First-principles data

According to HSE06 hybrid DFT, C-site W in 4H-silicon carbide (4H, W on the C(h) site, relaxed off-center into an interstitial–vacancy-like configuration, q = +3, 1 unpaired electron) (remark: from a small supercell, whose images affect the defect strongly) has a smallest eigenvalue of the on-site force-constant matrix of W of 23.4 eV/Å², an on-site force constant of W along the intermediate principal axis of 39.5 eV/Å² and a maximum principal value of the onsite force-constant tensor Φii of the tungsten atom of 41.1 eV/Å².